First-principles data

Al (aluminum), -1% [110] uniaxial strain by PET-MAD-S 1.6 (machine-learned potential) → strain energy 0.376 meV atom⁻¹, axial stress under uniaxial loading (tensile positive) -0.838 GPa
MgO in Fm-3m, +2.4% biaxial strain in the (001) plane by rigid-ion Morse (force field) → strain energy 9.999 meV atom⁻¹, direction-averaged in-plane stress σ_ip (positive for tension) 6.582 GPa
HfSiC2 in R3m, biaxial ε_∥ = +0.5%, (0001) plane by MACE-MPA-0 (machine-learned potential) → strain energy 0.485 meV atom⁻¹, direction-averaged in-plane stress σ_ip (positive for tension) 1.146 GPa
WC-type tantalum nitride, +2.25% [1-100] uniaxial strain, lateral dimensions fixed by PET-OMat-S (machine-learned potential) → strain energy 10.73 meV atom⁻¹, axial stress under uniaxial loading (tensile positive) 13.61 GPa
Mo (molybdenum), shear strain of +4.5% between the [001] and [110] directions by DFT (PBEsol) (remark: doubtful) → strain energy 11.32 meV atom⁻¹
fcc Ca in Fm-3m, -1% biaxial strain in the (111) plane by MEAM (force field) → strain energy 0.989 meV atom⁻¹, direction-averaged in-plane stress σ_ip (positive for tension) -0.373 GPa
rutile germanium dioxide, under biaxial strain of +1.5% in the (001) plane, other dimensions fixed by PET-OMat-S+D3(BJ) (machine-learned potential) → strain energy 5.471 meV atom⁻¹, direction-averaged in-plane stress σ_ip (positive for tension) 5.746 GPa
diamond cubic tin, -2% [111] uniaxial strain by PET-OMat-S (machine-learned potential) → strain energy 2.769 meV atom⁻¹, axial stress under uniaxial loading (tensile positive) -1.208 GPa
fluorite-type strontium chloride, biaxial ε_∥ = -1%, (110) plane by DFT (PBEsol) → strain energy 1.159 meV atom⁻¹, direction-averaged in-plane stress σ_ip (positive for tension) -0.598 GPa
ZnO (zinc oxide) in F-43m, under biaxial strain of +2.4% in the (001) plane, other dimensions fixed by DFT (PBEsol) → strain energy 11.62 meV atom⁻¹, direction-averaged in-plane stress σ_ip (positive for tension) 6.534 GPa
CdTe (cadmium telluride), under biaxial strain of +1.5% in the (001) plane, other dimensions fixed by DFT (PBE) → strain energy 3.820 meV atom⁻¹, direction-averaged in-plane stress σ_ip (positive for tension) 1.077 GPa
β-cristobalite silica in I-42d, biaxial ε_∥ = -1%, (001) plane by non-SCC DFTB (tight binding) → strain energy 0.338 meV atom⁻¹, direction-averaged in-plane stress σ_ip (positive for tension) -0.385 GPa
β-brass (CuZn) in Pm-3m, under biaxial strain of +2% in the (111) plane, other dimensions fixed by DFT (PBEsol) (remark: doubtful) → strain energy 9.275 meV atom⁻¹
KLiTe in P4/nmm, -1% [001] uniaxial strain by vdW-DF-cx → strain energy 0.256 meV atom⁻¹, axial stress under uniaxial loading (tensile positive) -0.265 GPa
B1 lithium chloride, biaxial ε_∥ = +1.5%, (110) plane by DFT (r2SCAN) → strain energy 1.739 meV atom⁻¹, direction-averaged in-plane stress σ_ip (positive for tension) 1.228 GPa
rhombohedral antimony, +1% [1-100] uniaxial strain by MACE-MPA-0 (machine-learned potential) (remark: doubtful: it relaxed to a cell whose proportions differ from the given one's by over 8%) → strain energy 0.460 meV atom⁻¹, axial stress under uniaxial loading (tensile positive) 0.445 GPa